Calculated properties

According to optB88-vdW//rev-vdW-DF2, the reaction Si2H6* → 2 SiH3* on Si-terminated PtSi(011) (axes b < a < c) precovered with 5.1 F per nm² (slab cell with a surface area of 1.58 nm²) (remark: the same calculation in rev-vdW-DF2 missed its lab check on clean surfaces' barriers; only an estimate, as no saddle converged) has a reverse activation energy relative to the separately adsorbed products of 2.49 eV, an Ea,app (from the gas-phase reactant) of 1.56 eV and a change in transition-state energy from the clean surface, with both energies relative to the gas of 1.35 eV.
According to PBE0-D3(BJ) on r2SCAN+rVV10 geometries, one Cl2 molecule in Si₂₂C₂₂O₃₃H₆₆ model of organosilicate glass (SiCOH) with a methyl-to-silicon ratio of 1 (remark: not checked against measurements; the glass is a bond-switching model; for the intact gas, which may also react with the glass) has a median lowest-site insertion energy E_ins (5 cells, free-gas reference, negative = bound) of -0.33 eV.
At the rev-vdW-DF2//r2SCAN+rVV10 level, Ti(NMe2)4 adsorbed on GaN(0001), with OH on three in four of the top Ga atoms and H2O on the rest (coverage 0.95 per nm², reacted: TiC8H25N4 (with H from the surface, on O)) (remark: not checked against measurements; the slab has an unscreened polarization field; the surface is metastable, as it has a lower form; other products may be lower) shows a reactive chemisorption energy, gas-phase reference (negative = exothermic) of -1.03 eV.
According to r2SCAN+rVV10, the reaction Ge-O-H* + ZnEt2 → Ge-O-ZnEt* + C2H6 (next cycle's ligand exchange; following O-H* + GeCl4 → O-GeCl3* + HCl and then O-GeCl3* + H2O → O-GeCl2(OH)* + HCl and then O-GeCl2(OH)* + H2O → O-GeCl(OH)2* + HCl and then O-GeCl(OH)2* + H2O → O-Ge(OH)3* + HCl; the grafted Ge is bonded to one O of the surface) on α-cristobalite SiO₂(101) with a single-silanol density of 4.9 nm⁻² (A_cell = 1.63 nm²) has a ZPE correction to the activation energy relative to the adsorbed state of -0.13 eV, a ZPE(TS) − ZPE(separated reactants) of -0.10 eV and a ΔE_ZPE for reactant adsorption before reaction of 0.03 eV.